NbSi₄Ti (F222, #22); PET-OMat-S (machine-learned potential); volume: 14.5 Å³/atom
As₃In₄P (Cmm2, #35), neutral native In interstitial, 32-atom cell, from the pure elements; r2SCAN+D3(BJ) (remark: doubtful: it includes the strain energy of another functional's geometry); formation energy: 2.46 eV